DFT results

[DFT-LDA] Ba₃OS₂ [P-3m1, trigonal], uniaxially strained by +0.8% along [1-100]: E_strained − E_unstrained = 0.229 meV/atom, uniaxial stress (+ tensile, − compressive) = 0.397 GPa
[r2SCAN+SOC] AgScSeTe [R-3m, rhombohedral]: calculated band gap Eg = 1.06 eV
[BEEF-vdW] Te2Se [P63mc] (remark: without LO-TO splitting): highest optical phonon frequency at Γ = 189 cm^-1
[GGA-PBEsol] Sc2N [P63mc]: in-plane ρ0 × λ (⊥ c) = 12.79 10⁻¹⁶ Ω m², c-axis resistivity–mean free path product = 23.41 10⁻¹⁶ Ω m², Voigt-Reuss-Hill Poisson ratio ν_VRH = 0.276, polycrystalline P-wave velocity = 6.968 km s⁻¹, polycrystalline transverse sound velocity = 3.876 km s⁻¹, Debye temperature from elastic constants = 513.7 K
[r2SCAN meta-GGA] Pb₂Se₄SnZn [R-3m, rhombohedral]: enthalpy of formation = -0.53 eV atom⁻¹
[HSE06 hybrid DFT] BaPtSiSn₂ [I4mm, tetragonal]: calculated band gap Eg = 0.00 eV
[r2SCAN+D3(BJ)] Mo₃S₂Se₆Ti [P3m1, trigonal], ε_biax = -4.5% in the (0001) plane: V/N = 18.7 A^3/atom
[MACE-MPA-0 (machine-learned potential)] RbKAuAs [Amm2]: Debye temperature from elastic constants = 128.3 K